Calculated properties

HSE06 (relaxed in HSE06) predicts that interstitial hydrogen in amorphous indium gallium zinc oxide (In:Ga:Zn = 3:2:1) (model 1 (174 atoms/cell)) (remark: a learned potential made the glass; the activation energy is too high, to judge by measurements) has a long-range migration barrier from the deepest site (charge +1) of 1.21 eV.